W2Mo3 (space group C2/m), (100) surface, 12.8 Å film | PBEsol | work function: 4.21 eV
bismite (Bi₂O₃) | PBE+D3 (remark: doubtful: it includes the strain energy of another functional's geometry) | formation energy: -1.24 eV/atom; vs measured: formation enthalpy = -1.196 eV/atom (298 K)
LaCe₂O₃ (space group No. 164), Laᵢ⁰ defect, 24-site supercell | PBEsol (remark: doubtful) | density of states within about 0.4 eV of the Fermi level: 1.269 states/eV per atom
ZnLiN, film, in (110) orientation,, approx. thickness 10 Å, Cu instead of the outermost Li | PBE | mean distance to the nearest neighbour: 2.003 Å | height between the outermost atoms: 9.765 Å | distance from a replaced site to the nearest atom of the rest of the film: 1.800 Å